{"formula": "IrNa2O3", "sg": "C2/m", "case": "Al-for-Ir substitution (Al_Ir), dopant: Al, 25%", "xc": "LDA", "remark": "doubtful", "density of states within about 0.4 eV of the Fermi level [states/eV per atom]": 0.508, "spin polarisation near the Fermi level [%]": -5.45, "net spin moment of the cell [μB]": 0.806}
{"formula": "ordered Mg0.8Zn0.2O", "sg": "R-3m", "case": "Al-for-Zn substitution (Al_Zn), substitution level 1/4", "xc": "MACE-MPA-0 (machine-learned potential)", "substitution energy [eV]": -1.3}
{"formula": "ordered Hf0.25Zr0.25Ti0.5Se2", "sg": "P3m1", "xc": "r2SCAN+D3(BJ)", "lattice constant a [Å]": 3.663, "lattice constant c [Å]": 24.34}
{"formula": "ScGaO3", "sg": "R-3", "xc": "LDA (VWN)", "remark": "doubtful: it includes the strain energy of another functional's geometry", "energy of mixing from Sc2O3 and Ga2O3 in the R-3 structure [meV/atom]": 30.27}